According to r²SCAN+U, LiNiO4V in P4_122 (elements: metals) has a lowest antisite pair formation energy of 0.10 eV.

At the r2SCAN level, CsZn4As3 in P4/mmm (elements: metals) shows a lowest antisite pair formation energy of 2.53 eV.

According to r2SCAN, CoAl2 in Fd-3m (elements: metals) has a lowest antisite pair formation energy of 1.68 eV.

At the r2SCAN level, Fe3GaSi2 in P6/mmm shows a lowest antisite pair formation energy of 0.65 eV.

At the r2SCAN level, CuRhS3Sr in P-31m (elements: metals) shows a lowest antisite pair formation energy of 1.69 eV.

According to r2SCAN, Sc5Si3 in P6_3/mcm (elements: metals) (remark: another defect is cheaper) has a lowest antisite pair formation energy of 4.73 eV.

At the r2SCAN level, Au3K2Li4 in I4/mmm (elements: metals) shows a lowest antisite pair formation energy of -0.80 eV.

According to r²SCAN+rVV10, BaCdLuPSe2 in Cmcm (elements: metals) has a lowest antisite pair formation energy of 1.51 eV.

According to r2SCAN, Ni9BC4N in P3m1 (elements: metals) has a lowest antisite pair formation energy of 6.30 eV.

According to r2SCAN, TcSb in P213 (elements: metals) has a lowest antisite pair formation energy of 3.38 eV.

According to r2SCAN, La32Sn23 in I-4 (elements: metals) has a lowest antisite pair formation energy of 3.37 eV.

At the r²SCAN+rVV10 level, AgGaMg2Se4 in I-42m shows a lowest antisite pair formation energy of 0.44 eV.

At the r2SCAN level, P4Si2W in R3m (elements: metals) shows a lowest antisite pair formation energy of 5.88 eV.

According to r2SCAN, AlSi2Zr2 in Immm (elements: metals) has a lowest antisite pair formation energy of 1.23 eV.

According to r2SCAN, Ni5Pt4 in I4/mmm has a lowest antisite pair formation energy of -0.16 eV.

At the r2SCAN level, Al9Ba2 in Cmcm (elements: metals) shows a lowest antisite pair formation energy of 2.46 eV.

At the r2SCAN level, half-Heusler PtSnZr (elements: metals) shows a lowest antisite pair formation energy of 4.32 eV.

According to r2SCAN, LaRh2Si2 in I4/mmm (elements: metals) has a lowest antisite pair formation energy of 2.50 eV.

At the r²SCAN+rVV10 level, Cs2InRhSe2Te2 in R-3m (elements: metals) shows a lowest antisite pair formation energy of 2.66 eV.

At the r²SCAN+rVV10 level, Sr4Bi2O in I4mm (elements: metals) shows a lowest antisite pair formation energy of 7.22 eV.

According to r2SCAN, GeTcTi in P-62m (elements: metals) has a lowest antisite pair formation energy of 2.01 eV.

According to r2SCAN, Al3Ir in P6_3/mmc (elements: metals) has a lowest antisite pair formation energy of 1.75 eV.

At the r2SCAN level, B2Fe2Ga in Cmmm (elements: metals) shows a lowest antisite pair formation energy of 2.07 eV.

At the r²SCAN+rVV10 level, Ag2SiTe3 in Imm2 shows a lowest antisite pair formation energy of 1.06 eV.